DFT results

| compound | space group | case | functional | remark | E_f [eV atom⁻¹] |
|---|---|---|---|---|---|
| SnSiGe4N8 | Pm | - | RPBE | doubtful: it includes the strain energy of another functional's geometry | 0.13 |
| CoCdAs | P4/nmm | - | MACE-MPA-0 (machine-learned potential) | - | -0.08 |
| Ge2SiN4 | Pm | - | DFT (PBEsol) | doubtful | -0.50 |
| As4P3I3 | Cm | 2D sheet, 1L | PET-OMat-S (machine-learned potential) | doubtful: it includes the strain energy of another functional's geometry | 0.22 |
| cadmium zinc sulfide (CdZn2S3) | I-4m2 | - | MACE-MPA-0 (machine-learned potential) | - | -0.75 |
| ZrSn3S8 | R-3m | - | DFT (PBEsol) | - | -0.66 |
| ordered NaCl0.5Br0.5 | R-3m | - | PBE+D4 | doubtful: it includes the strain energy of another functional's geometry | -1.88 |
| ordered Hf0.5Ti0.5Si | P21/m | - | PET-OMat-S (machine-learned potential) | - | -0.78 |